hybrid DFT (HSE06) predicts that NbW2Mo5 in I4/mmm, tetragonal (remark: doubtful: it includes the strain energy of another functional's geometry) has an E_f of -0.07 eV per atom.

DFT (r2SCAN) predicts that ScGaAl2O6 in R3m has a conduction-band effective mass of 0.47 m₀.

rev-vdW-DF2 predicts that HfPt6Ga in P4/mmm, tetragonal has a computed energy gap of 0.00 eV.

DFT (r2SCAN) predicts that Ti4C in I4_1/amd, tetragonal has an E_f of -0.33 eV per atom.

DFT (r2SCAN) gives MgGa2Al2 in I4/mmm, tetragonal a unit-cell parameter a of 4.105 angstrom, a c-axis length of 11.03 angstrom, a mass density of 3.890 g/cm3 and a mean distance to the closest neighbouring atom of 2.616 angstrom.

PET-OMat-S (machine-learned potential) predicts that Zn3PCl3 in Pm, monoclinic has an E_f of -0.94 eV per atom.

hybrid DFT (HSE06) gives ZrGeO4 in C222_1, orthorhombic a computed minimum vertical band gap of 6.344 eV.

DFT (r2SCAN) gives SrHe2TiF6 in Fm-3m, cubic a mass density of 2.711 g/cm3, a mean distance to the closest neighbouring atom of 2.161 angstrom, a unit-cell parameter a of 8.576 angstrom and a Sr-site bond length averaged over the 6 nearest neighbours of 2.417 angstrom.

DFT (PBEsol) predicts that Zr3NiPdCuAl3 in P-6, hexagonal has a wavenumber of the lowest-lying optical phonon at the Brillouin zone centre (negative if imaginary) of 128.7 cm^-1, a phonon contribution to the basal-plane electrical resistivity at 300 K of 114.4 μΩ cm, a ρph(300 K) along c of 36.02 μΩ cm, an electron-phonon interaction constant lambda of 0.360 and an electron mean free path λ (300 K) of 4.304 nm.

DFT (r2SCAN) gives MnCr2Se4 in P-1, triclinic (-3% (001) biaxial strain) (remark: doubtful) a total energy per atom referenced to zero strain of 15.63 meV atom⁻¹ and a direction-averaged in-plane stress σip (positive for tension) of -4.253 GPa.

r2SCAN+D3(BJ) predicts that CsRbNa2Se2 in P4mm, tetragonal has a directional harmonic mean hole mass ⟨1/mh*⟩⁻¹ of 1.153 m₀.

DFT (PBEsol) predicts that Ti2Cr in Cmcm, orthorhombic (-1.5% (001) biaxial strain) (remark: without LO-TO splitting) has a maximum zone-center phonon frequency (no LO-TO splitting) of 280 cm^-1.